[HSE06+D3(BJ)] TaSn2Se6 [C2/m]: average DOS within approximately ±0.2 eV of the Fermi level = 0.148 states/eV per atom